Simulation summary

the Ta-V-Ru compound Ta5VRu2 (I4/mmm, tetragonal) was studied in r2SCAN+rVV10, where its highest nuclear quadrupole resonance frequency of ⁵¹V equals 0.79 MHz.

B2 VRu (Pm-3m) was studied in r2SCAN+rVV10, where its highest nuclear quadrupole resonance frequency of ⁵¹V equals 0.00 MHz.